Computed values

Formula, Space group, Case, Functional, Result
Ruddlesden-Popper Ba2SnO4, I4/mmm, -0.8% biaxial strain in the (001) plane, PET-OMat-S (machine-learned potential), "energy relative to the unstrained cell 1.225 meV/atom; mean in-plane stress, positive in tension -1.446 GPa"
SiO2 (silica), "P6322, No. 182", +1.12% shear strain between [11-20] and [1-100], DFT (PBEsol), energy relative to the unstrained cell 0.254 meV/atom; shear stress 0.485 GPa